| Formula | Symmetry | Case | Theory | Remark | Result |
|---|---|---|---|---|---|
| the reaction NiCp(NO)* → Ni(Cp)* + NO* on Ni-terminated δ-Ni2Si(100) (axes b < a < c) precovered with 13.4 Si per nm² | - | 1.05 nm² cell | r²SCAN+rVV10//rev-vdW-DF2 | the same calculation in rev-vdW-DF2 missed its lab check on clean surfaces' barriers | E_TS relative to the gas-phase reactant -2.53 eV |
| amorphous In-Ga-Zn oxide (In:Ga:Zn = 4:1:1) | - | In atom (bonded to 5 O; 2.77 Å from the defect) at an O vacancy (charge +2; the missing O was bonded to 2 In and 1 Ga; nearest metals In at 2.3 Å, Ga at 2.6 Å, In at 2.8 Å, Zn at 3.0 Å and In at 3.8 Å) | LAK on r²SCAN geometries | such values missed their lab check, which had only other elements; a learned potential made the glass | QCC C_Q for In-115 449 MHz |
| encounter complex for gas-phase conversion of SnCl2 and In(CH3)3 into Sn(CH3)Cl and In(CH3)2Cl by ligand exchange | - | spin singlet | ωB97X-D3(BJ) | - | r_In–Cl (bond formed during the reaction) 4.35 Å; bond order (Mayer) of the In–Cl bond formed on going from reactants to products 0.02 |
| fragmentation of surface-bound SiH3N(CH3)2 into surface-bound N(CH3)2 and SiH3 on silicon-terminated TaSi2(10-12) with 11.8 predeposited silicon atoms per square nanometer | - | surface cell area 1.53 nm² | RPBE//rev-vdW-DF2 | it binds differently on the clean surface | ΔE_TS relative to the clean surface (gas-phase reference for both) 0.56 eV |
| SiH3SiH2 adsorbed on the Si-terminated NiSi2(111) surface pre-covered by 15.6 Ni nm⁻² | - | surface cell area 1.15 nm² | rev-vdW-DF2 | this method missed its lab check on clean surfaces | formation energy referenced to gas-phase SiH4 and H2 -2.39 eV; adsorption energy difference from the bare surface (positive if weaker) -1.67 eV |
| defect complex of Sn_Ga and F near the interface of amorphous HfO2 on amorphous InGaZnO4 | - | depth in a-InGaZnO4 = 1.1 Å, relative to interface 1 | DFT (r2SCAN) | one site in one model; a metastable level in HSE06; the glass itself may hold the carrier; the passivant doesn't stay bonded at the defect; includes a wider rearrangement of the stack; involves a charge at which the stack's own anions bond to each other; the same calculation in HSE06 missed its lab check | +2/+1 trap level above the valence band edge of amorphous InGaZnO4 0.70 eV |
| ordered Ga0.5Al0.5Sb | P-4m2 | Gd_{Al}, ordered phase of the alloy, optimal growth conditions for incorporation, chemical potentials of -2.44 eV (Gd) and -0.1 eV (Al) relative to their elemental references | r²SCAN+rVV10 with HSE06 band edges | the guest's 4f shell is frozen; not checked against measurements | formation energy at the VBM for charge state +2 3.10 eV; formation energy at the VBM for charge state 0 2.47 eV; formation energy (E_F = E_g/2) 2.47 eV |
| RuH(PF3) adsorbed on Al/Ru-terminated RuAl(110) | - | - | rev-vdW-DF2 | a ligand is bound by another atom than usual | sum of net atomic Bader charges over the adsorbate -0.67 e; adsorption-induced work function change at a coverage of one adsorbate per 1.01 nm² 0.05 eV; highest unscaled harmonic adsorbate frequency ω_max 1428 cm-1 |
| tungsten diselenide | - | Se knock-on, 2H polytype, 3 W bonds, 150-atom cell, 0 K, lattice relaxed with r2SCAN+rVV10, recoil direction [0.7 0.3 -1 0.48], 31° from a bond, straight path passing 0.9 Å from the Se atom 4.6 Å ahead, single trajectory, initial kinetic energy 67.5 eV | r²SCAN molecular dynamics | - | potential energy increase ΔU with respect to the ideal lattice after 6.21 fs 7.41 eV; potential energy increase ΔU with respect to the ideal lattice after 8.09 fs 13.56 eV; potential energy increase ΔU with respect to the ideal lattice after 12.27 fs 25.33 eV; potential energy increase ΔU with respect to the ideal lattice after 18.28 fs 19.88 eV; potential energy increase ΔU with respect to the ideal lattice after 28.27 fs 18.41 eV; potential energy increase ΔU with respect to the ideal lattice after 41.34 fs 26.38 eV |
| anatase cell of 16 TiO2 units with 1 La and 1 P occupying Ti positions | - | minimum-energy configuration among those examined, symmetry P1, at zero applied stress, ideal anatase axes ordered a ≤ b | DFT (LDA) | not checked against measurements; includes local shifts around the defects | average polar shift of Ti in the a direction 0.002 Å; average polar shift of Ti in the b direction 0.004 Å; average Ti polar off-centering along c 0.008 Å |
| gas-phase reaction MoOF4 + Si(OSiH3)3 → MoF4 + Si(O)(OSiH3)3 | - | second reactant: a molecular model of an E′ centre, which is a threefold Si with an unpaired electron; surface modeled: silica | CCSD(T)//ωB97X-D3(BJ) | not checked against measurements; the pair has a much lower bound form, so the molecule may stay on the site instead | ΔH_rxn at 298 K 92.3 kJ mol⁻¹ |
| surface step Rh(acac)3* → Rh(CH3C(O)CHC(CH2)O)(acac)2* + H* on a slab of Rh(211) carrying 5.6 preadsorbed NH per nm² | - | 1.78 nm² cell, acac: acetylacetonate | rev-vdW-DF2 | this method missed its lab check on clean surfaces' barriers | barrier height from the adsorbed reactant to the transition state 0.69 eV |
| non-crystalline In–Ga–Zn oxide with [In]:[Ga]:[Zn] = 1:3:6 | - | O vacancy holding one H (charge +1) | DFT (r2SCAN) | not checked against measurements; a learned potential made the glass; with the core hole its sign may differ; some sites include a lasting rearrangement of the glass | 1σ spread over 24 sites of the initial-state O 1s core-level shift, site-averaged over O atoms within 4 Å of the defect, relative to those atoms without the defect 0.08 eV |
| α-cristobalite SiO2(101) surface with 4.9 single silanol groups/nm² | - | reaction O-GeH3* + NH3 → O-GeH2(NH2)* + H2 (co-reactant's ligand exchange; following O-H* + Ge2H6 → O-GeH3* + GeH4; the grafted Ge is bonded to one O of the surface; GeH3 = germyl), 1.63 nm² supercell | rev-vdW-DF2//r²SCAN+rVV10 | r2SCAN+rVV10 missed its lab check on barriers | E_a (from the adsorbed state) 1.70 eV; transition-state energy relative to the separated reactants 1.00 eV; reverse barrier from the adsorbed products 1.43 eV |
| clean aluminum (111) surface | - | ordered monolayer of the sulfonic acid C10H5F17O3S (R-SO3H → RSO3* + ½ H2, R = 1H,1H,2H,2H-perfluorodecyl), 1-molecule cell, 2.42 molecules/nm² | rev-vdW-DF2 | - | tail gauche bond count 0 per cell; average number of bonds formed with the substrate 2 per molecule; average distance from the adsorbate's O to the surface Al atoms it is bonded to 1.96 Å |
| XeF2 adsorbed on bare GaN(10-10) | - | coverage 1.01 per nm², reacted: split into Xe (unbound) and 2 × F (on Ga), 2 Xe-F bonds opened | RPBE-D3//r²SCAN+rVV10 | not checked against measurements; other products may be lower | energy of reactive adsorption from the gas phase, negative for exothermic adsorption -4.49 eV |
| gaseous Sn(SH)2 | - | name: bis(sulfanyl)tin | binary-encounter-Bethe (BEB) theory on G0W0 levels//ωB97X-D3(BJ) | not checked against measurements | total electron ionization cross section at 10 eV 0.316 Å²; total electron ionization cross section at 12 eV 1.66 Å²; total electron ionization cross section at 15 eV 3.99 Å²; total electron ionization cross section at 20 eV 7.44 Å²; total electron ionization cross section at 30 eV 11.4 Å²; total electron ionization cross section at 50 eV 13.5 Å² |
| Ta substituting for Rh at the Σ3 (111)[1-10] symmetric tilt grain boundary in CsCl-type RhAl | - | one solute atom per 0.61 nm² | DFT-PBEsol | not checked against measurements | ΔE_seg for the lowest-energy segregation site, bulk RhAl substitutional reference (negative = attractive) -1.74 eV |
| amorphous In2O3 | - | In atom (bonded to 5 O; 3.57 Å from the defect) at two interstitial H from a split H2 (charge 0; as one H on metal and a hydroxyl; the metals nearest to either H are In at 1.7 Å, In at 2.7 Å, In at 2.8 Å, In at 2.9 Å and In at 3.2 Å) | DFT (r2SCAN) | such values missed their lab check, which had only other elements; a learned potential made the glass; includes a lasting rearrangement of the glass | QCC C_Q for In-115 198 MHz; asymmetry η_Q of the quadrupole coupling tensor 0.64 |
| non-crystalline In–Ga–Zn oxide with [In]:[Ga]:[Zn] = 4:2:3 | - | O atom (of a hydroxyl; neighbours Ga at 2.11 Å (which has 6 O), In at 2.18 Å (6 O), In at 2.51 Å (6 O); H at 1.008 Å; 1.01 Å from the defect) at interstitial H (charge +1; as a hydroxyl; nearest metals Ga at 2.5 Å, In at 2.5 Å, In at 2.6 Å, Ga at 2.7 Å and In at 2.8 Å), spectral broadening 1 eV, measured ZnO peak used as the energy calibration standard | r²SCAN with a full core hole | such values missed their lab check; a learned potential made the glass | onset energy of the oxygen K-edge NEXAFS spectrum at the 0.25 Mb level 532.97 eV; intensity-weighted mean energy of the O K-edge absorption (528–548 eV) 539.31 eV; position of the 1st of 2 absorption peaks at the O K edge 535.2 eV; energy of the 2nd of 2 maxima in the oxygen K-edge X-ray absorption spectrum 539.8 eV |
| N on O's site in amorphous Ga-Zn oxide (Ga:Zn = 5:1) | - | mean over 11 sites with 3 Ga around the replaced O | hybrid DFT (HSE06) | a learned potential made the glass; not checked against measurements, and a related check on crystals missed | ε(-/+) − E_v 1.86 eV |
| adsorbate-free TiN(100) | - | reaction Ta(NMe2)5 → Ta(NMe2)4* + NMe2* (dissociative adsorption), 1.16 nm² surface cell | r²SCAN+rVV10 | not checked against measurements; the path was followed in a higher electronic state | reaction energy ΔE, separated reactants → product -1.88 eV |
| tungstenite (tungsten disulphide) | P6_3/mmc | C_{S}–V_{W} pair, 2H, lattice at experimental values, defect charge -2, symmetry C1 | DFT-PBEsol | - | ⟨d(C–S)⟩ over 2 S neighbors of the defect C 1.797 Å |
| SnF4(001) | - | reaction Sn(OH)* + F* + H2O(g) → Sn(OH)2* + HF(g) at a top Sn atom (originally bonded to 6 F), 1.65 nm² cell | ωB97M-V//r²SCAN+rVV10 | not checked against measurements | ΔE_uptake of the ligand -0.17 eV |